Calculated properties

Compound	Space group	Functional	Energy of mixing ΔE_mix (reference states: AsSBr and AsSeBr, both in space group P21/m) [meV atom⁻¹]
monoclinic As₂SeSBr₂	Pm	HSE06+D3	3.031